{"formula": "Al3In3As2Sb4", "sg": "P3m1, trigonal", "xc": "TPSSh", "volume [Å³/atom]": 30.1}